Within r²SCAN+rVV10, Mo$_{25}$Te$_8$ (I4/m) (no spin) is found to have a V/N of 20 Å^3/atom.
Within r²SCAN+U, TlCu$_3$O$_6$ (Cmmm) is found to have a shear modulus μ of 60 GPa and a modulus of elasticity of 162 GPa.
NiPd2O3 (Pm) was studied in DFT (r2SCAN), where its V/N equals 11 Å^3/atom.
K$_3$Sr$_7$V$_3$O$_{12}$(SO$_4$)$_3$F$_2$ (P3) was studied in hybrid DFT (HSE06), where its V/N equals 16 Å^3/atom.